Computed values

Within r2SCAN+rVV10+SOC, InGaAsSb [P2221] (remark: doubtful: it includes the strain energy of another functional's geometry) is found to have a formation energy from the elements of -0.25 eV/atom.